* F4 H5 In1 N1 O1 in P1̄, No. 2, neutral H-site vacancy (site 2 of 5), 24-atom cell, from the pure elements: SevenNet-0 (machine-learned potential) defect formation energy 3.4 eV
* Al1 Co1 Cu1 Mn1 in F4̄3m, No. 216: r2SCAN meta-GGA density of states within about 0.4 eV of the Fermi level 0.455 states/eV per atom, spin polarisation near the Fermi level -35.23 %, largest spin moment on one atom 3.520 μB
* Zr2Sn3S10 in P-3m1, neutral S-on-Sn antisite (site 2 of 2), 45-atom cell: HSE06+D3(BJ) calculated widest gap near the Fermi level 1.773 eV, calculated gap between filled and empty levels 1.773 eV
* Ca1 Ga3 Rh1(100) slab in I4mm, No. 107, 6.3 Å film: r2SCAN+rVV10 calculated band gap 0.0 eV